PbCd4Te5 [R-3m], P = 3 GPa
functional: HSE06
calculated bandgap energy: 0.0 eV

BeHg2ZnTe4 [P-4m2]
functional: HSE12
calculated Eg^dir: 1.507 eV

Al4Cu5Co [P3m1]
functional: HSE06
remark: doubtful: the run may have ended in a false, metastable or unconverged electronic or spin state
net magnetic moment μ: 0.2 Bohr magnetons per atom

Ti6Fe5Al [Immm], at 12 GPa
functional: r²SCAN
mean atomic volume: 12 A^3/atom

ZnO [P3m1]
functional: HSE06
calculated bandgap energy: 2.5 eV
measured: ZnO (phase not stated): band gap 3.2 eV (probably optical gap)

Al5PdY [P4/mmm], +1% uniaxial deformation along [100]
functional: HISS+SOC
calculated bandgap energy: 0.0 eV

SnCuPd2 [P4/mmm], P = 6 GPa
functional: rev-vdW-DF2
mean atomic volume: 15 A^3/atom

BaSrZn2 [R3m]
functional: PBEsol
DOS within ~0.2 eV of EF: 0.872 states/eV per atom
average band velocity magnitude at EF: 2.684 10⁵ m/s
G_VRH: 7.76 GPa
Young's modulus (Voigt–Reuss–Hill average): 20.19 GPa
elastic stiffness constant C11: 40.61 GPa
elastic stiffness constant C12: 13.93 GPa

Ca2NbN3 [C2/c], on the lattice of Sr2NbN3
functional: HSE06
calculated bandgap energy: 3.2 eV

Sc3RhCu2Ge3 [Amm2]
functional: PBEsol
mean atomic volume: 16 A^3/atom

Ga4B3As7 [R3m]
functional: PET-OMAD-S+D3(BJ) (machine-learned potential)
mean atomic volume: 18 A^3/atom

NiFeBaP2 [F222]
functional: r²SCAN
formation energy from the elements: -0.9 eV/atom

RhCs3F6 [C2/m], +1% uniaxial deformation along [010]
functional: SevenNet-0 (machine-learned potential)
mean atomic volume: 22 A^3/atom

NiPt2Cu3 [P3m1]
functional: SevenNet-l3i5 (machine-learned potential)
elastic stiffness constant C44: 51.56 GPa
νH: 0.361
polycrystalline longitudinal sound velocity: 4.740 km s⁻¹
speed of sound (shear waves, polycrystal): 2.209 km s⁻¹
Debye temperature (elastic): 313.6 K

PbSi4C5 [Cm]
functional: GFN1-xTB (tight binding)
directional harmonic mean hole mass ⟨1/mh*⟩⁻¹: 1.273 m_0
G_VRH: 117.0 GPa
Young's modulus (Voigt–Reuss–Hill average): 289.3 GPa
νH: 0.236
polycrystalline longitudinal sound velocity: 8.100 km s⁻¹

ZrTa2Ti3Sn3 [Amm2], on the lattice of Hf2ZrTi3Sn3
functional: PBEsol
calculated bandgap energy: 0.0 eV

Mn2Lu2O3Se2 [I4/mmm]
functional: PET-OMat-S (machine-learned potential)
remark: not the ground state; without LO-TO splitting
highest Γ-point phonon frequency: 595 cm^-1

GaAl4BP6 [Cm], +2% uniaxial strain along [010]
functional: GFN1-xTB (tight binding)
E_strain: 2.601 meV/atom
σ (uniaxial, tension positive): 2.066 GPa

In6NSb5 [Pmm2]
functional: r²SCAN
mean atomic volume: 31 A^3/atom

Re2Mo2S7Se [P3m1], P = 1 GPa
functional: r2SCAN+D3(BJ)
mean atomic volume: 18 A^3/atom

Pt2CoSc3 [P4/mmm], +1.5% (001) biaxial strain, out-of-plane dimension fixed
functional: SCAN
DOS within ~0.2 eV of EF: 0.388 states/eV per atom

Hg3Zn4Se3Te4 [R3m]
functional: SG4
formation energy from the elements: -0.3 eV/atom

Zn5PbS6 [P3m1]
functional: SevenNet-0 (machine-learned potential)
mean atomic volume: 22 A^3/atom

IrUSb [F-43m]
functional: BEEF-vdW
DOS within ~0.2 eV of EF: 2.223 states/eV per atom
average band velocity magnitude at EF: 0.606 10⁵ m/s
spin polarization around the Fermi energy: 99.02 %
G_VRH: 36.88 GPa
Young's modulus (Voigt–Reuss–Hill average): 100.2 GPa
elastic stiffness constant C11: 182.1 GPa